formula	space group	functional	calculated electronic band gap of an unsupported layer [eV]
copper niobium sulfide	I-42m, No. 121	r²SCAN+rVV10	1.18
GeNBr	Pca2_1, No. 29	rev-vdW-DF2	2.64
LaGeBr	P-3m1, No. 164	vdW-DF-cx	0.00